| Formula | Symmetry | System | Functional | Remark | Result |
|---|---|---|---|---|---|
| LuBi(BO₃)₂ | R3̄ | N-for-O substitution (N_{O}) | r2SCAN with HSE06 band edges | further charges may be stable | (+/0) defect level above the top of the valence band 0.82 eV; (+/0) defect level below the bottom of the conduction band 4.42 eV; (0/-) defect level above the top of the valence band 1.65 eV; (0/-) defect level below the bottom of the conduction band 3.60 eV |
| ZrS₂ | R3̄m | F-for-S substitution (F_{S}), site 6c at 0 0 0.21 | HSE06 | - | (+/0) defect level above the top of the valence band 1.62 eV; (+/0) defect level below the bottom of the conduction band 0.02 eV |
| Cs₂LiAl₃F₁₂ | R3̄m | missing F atom (v_{F}), site 18h at 0.14 0.86 0.93 | DD-RSH-CAM | - | (+/0) defect level above the top of the valence band 10.64 eV; (+/0) defect level below the bottom of the conduction band 3.39 eV; (0/-) defect level above the top of the valence band 11.52 eV; (0/-) defect level below the bottom of the conduction band 2.50 eV |
| ZnZrNb2O8 | P2 | Nd on Zn's site | HSE06 | further charges may be stable; 4f levels left out | (+/0) defect level above the top of the valence band 4.20 eV; (+/0) defect level below the bottom of the conduction band 0.65 eV |
| AgSnO(PO4) | C2/c | Ag on Sn's site | DD-RSH-CAM | - | (2-/3-) defect level above the top of the valence band 4.44 eV; (2-/3-) defect level below the bottom of the conduction band 0.66 eV |
| β-Si₃N₄ | P6₃/m | B–C defect pair (B_{Si}–C_{Si}) | r2SCAN | some electrons of B_Si–C_Si(-4) may be the host's own; B_Si–C_Si(-4) may not be converged | (3-/4-) defect level above the top of the valence band 4.62 eV |
| alpha-SnSe | Pnma | Se on Sn's site | r2SCAN+rVV10 with HSE06 band edges | further charges may be stable | (0/2-) defect level above the top of the valence band 0.67 eV; (0/2-) defect level below the bottom of the conduction band 0.38 eV |
| bridgmanite (MgSiO₃) | Pnma | N-for-O substitution (N_{O}), site 8d at 0.2 0.55 0.7 | r2SCAN with HSE06 band edges | - | (+/0) defect level above the top of the valence band 1.76 eV; (+/0) defect level below the bottom of the conduction band 6.18 eV; (0/-) defect level above the top of the valence band 2.85 eV; (0/-) defect level below the bottom of the conduction band 5.08 eV |
| monoclinic HfO2 | P21/c | S on O's site next to W on Hf's site | PBE0 | S_O–W_Hf(+6) may not be converged; the host may rearrange around S_O–W_Hf(+6); a level of S_O–W_Hf may be missing | (6+/4+) defect level above the top of the valence band 1.51 eV |
| Cd₄BeSe₅ | I4̄ | Li-for-Cd substitution (Li_{Cd}) | r2SCAN+rVV10 with HSE06 band edges | - | (0/-) defect level above the top of the valence band 0.09 eV; (0/-) defect level below the bottom of the conduction band 1.88 eV |
| SrCaMgSbAs | Cmc2₁ | C-for-Sb substitution (C_{Sb}) | r2SCAN+rVV10 with HSE06 band edges | further charges may be stable | (2+/0) defect level above the top of the valence band 0.08 eV; (2+/0) defect level below the bottom of the conduction band 1.48 eV; (0/-) defect level above the top of the valence band 0.76 eV; (0/-) defect level below the bottom of the conduction band 0.80 eV |
| wolframite-type InVO4 | P2/c | F on O's site, site 4g at 0.29 0.4 0.04 | r2SCAN with HSE06 band edges | further charges may be stable | (+/0) defect level above the top of the valence band 2.56 eV; (+/0) defect level below the bottom of the conduction band 0.48 eV |
| Ca₅Sn₂As₆ | Pbam | As-on-Sn antisite (As_{Sn}) | HSE06 | - | (+/0) defect level above the top of the valence band 0.39 eV; (+/0) defect level below the bottom of the conduction band 0.41 eV; (0/-) defect level above the top of the valence band 0.59 eV; (0/-) defect level below the bottom of the conduction band 0.21 eV |
| In3AsP2 | Cc | P vacancy, site 4a at 0.38 0.42 0.13 | HSE06 | - | (3+/+) defect level above the top of the valence band 0.12 eV; (3+/+) defect level below the bottom of the conduction band 0.95 eV; (+/-) defect level above the top of the valence band 0.88 eV; (+/-) defect level below the bottom of the conduction band 0.19 eV |
| ZnAl₁₀O₁₆ | R3m | Li-for-Zn substitution (Li_{Zn}) | DD-RSH-CAM | further charges may be stable | (+/0) defect level above the top of the valence band 1.75 eV; (+/0) defect level below the bottom of the conduction band 6.75 eV; (0/-) defect level above the top of the valence band 2.21 eV; (0/-) defect level below the bottom of the conduction band 6.29 eV |
| chalcopyrite CdSnP2 | I-42d | P on Cd's site | HSE06 | - | (3+/2+) defect level above the top of the valence band 0.14 eV; (3+/2+) defect level below the bottom of the conduction band 1.06 eV; (2+/+) defect level above the top of the valence band 0.32 eV; (2+/+) defect level below the bottom of the conduction band 0.88 eV; (+/0) defect level above the top of the valence band 1.16 eV; (+/0) defect level below the bottom of the conduction band 0.04 eV |
| AgPS | Pnma | Cl-for-S substitution (Cl_{S}) | DD-RSH-CAM | - | (+/-) defect level above the top of the valence band 0.59 eV; (+/-) defect level below the bottom of the conduction band 0.40 eV |
| orthorhombic Sb2Se3 | Pnma | Se on Sb's site, site 4c at 0.03 0.25 0.17 | DD-RSH-CAM | further charges may be stable | (+/-) defect level above the top of the valence band 0.49 eV; (+/-) defect level below the bottom of the conduction band 0.89 eV |
| CdAlSbTe | R3m | missing Al atom (v_{Al}) | r2SCAN+rVV10 with HSE06 band edges | further charges may be stable | (+/2-) defect level above the top of the valence band 0.61 eV; (+/2-) defect level below the bottom of the conduction band 1.17 eV; (2-/3-) defect level above the top of the valence band 1.16 eV; (2-/3-) defect level below the bottom of the conduction band 0.62 eV |
| 2H-MoS₂ | - | F–Se defect pair (F_{S}–Se_{S}) | r2SCAN | F_S–Se_S(0) has its parts in two layers; F_S–Se_S(-1) has its parts in two layers | (0/-) defect level above the top of the valence band 1.03 eV |
| α-BaCu₂Se₂ | - | Ba interstitial (Baᵢ) | r2SCAN with HSE06 band edges | further charges may be stable | (2+/0) defect level above the top of the valence band 1.47 eV; (2+/0) defect level below the bottom of the conduction band 0.22 eV |
| Nb₂PS₁₀ | P2₁2₁2 | missing Nb atom (v_{Nb}), site 4c at 0.21 0.75 0.43 | r2SCAN+rVV10 with HSE06 band edges | further charges may be stable | (0/-) defect level above the top of the valence band 0.76 eV; (0/-) defect level below the bottom of the conduction band 1.60 eV; (-/2-) defect level above the top of the valence band 1.77 eV; (-/2-) defect level below the bottom of the conduction band 0.59 eV |
| ordered In₀.₈₇₅Al₀.₁₂₅P | F4̄3m | Sn-for-In substitution (Sn_{In}), site 4a at 0 0 0 | r2SCAN+rVV10 with HSE06 band edges | - | (+/0) defect level above the top of the valence band 1.69 eV; (+/0) defect level below the bottom of the conduction band 0.01 eV |
| YInO₃ | P6₃cm | H in an interstitial position (Hᵢ) | HSE06 | - | (+/-) defect level above the top of the valence band 3.40 eV; (+/-) defect level below the bottom of the conduction band 0.18 eV |